Computed values

formula & case & theory & remark & mean Cl-H ICOHP for added Cl bonded to 1 H [eV] & ICOBI-derived mean bond order of Cl–H bonds formed by added Cl having 1 H in the first coordination shell \\
\hline
H-terminated diamond(100)-(2×1), one H per dimer atom, after adsorption of 3.0 HCl per nm² & 1.01 nm² cell & r2SCAN+rVV10 & a rebuilt layer, which a real surface needn't reach; from a provisional projection & -7.60 & 0.86 \\